Computed values

formula  theory  remark  rate per path of exchange with a surface atom (25 °C) [s⁻¹]  rate per path of exchange with a surface atom (100 °C) [s⁻¹]  rate per path of exchange with a surface atom (250 °C) [s⁻¹]  rate per path of exchange with a surface atom (400 °C) [s⁻¹]
a single Ta adatom on Cu(100) under 1.5% of biaxial tension  transition-state theory on PBEsol with r2SCAN+rVV10's prefactor  not checked against measurements; functionals disagree on its spin; the prefactor is assumed, and may be tenfold off  2.1e+06  3.3e+07  8.1e+08  4.7e+09
single Ta atom adsorbed on Mo(211)  transition-state theory on RPBE with r2SCAN+rVV10's prefactor  the same calculation in r2SCAN+rVV10 missed its lab check on barriers; the prefactor is assumed, and may be tenfold off  2.7e-08  0.00027  9.3  3100
a single Au adatom on Al(111) under 3% of biaxial tension  transition-state theory on r2SCAN+rVV10  not checked against measurements; the prefactor is assumed, and may be tenfold off  93000  2.6e+06  1.2e+08  9.8e+08